Simulation summary

According to GGA-PBEsol, tetragonal Pb3STe2 (space group No. 139) has a cell volume per atom of 31.0 A^3/atom. According to SevenNet-0 (machine-learned potential), tetragonal Ta2Ti2PN3 (space group No. 139) has a cell volume per atom of 11.6 A^3/atom.